Calculations on a surface Ru atom (bonded to 6 Al and 4 Ru, and to C and O of the adsorbate; 0.1 Å above the adsorbate-free surface's top heavy atom) beside reacted HCOOH (split into CHO2 (on Al and Ru) and H (on Ru)) on clean RuAl(110) (coverage = 1.00/nm2) with RPBE ΔSCF on r2SCAN+rVV10 geometries (remark: its lab check passed, but had no case like this; other products may be lower) yield a core-level Ru 3d5/2 binding-energy shift (relative to the substrate's own line) of 0.06 eV.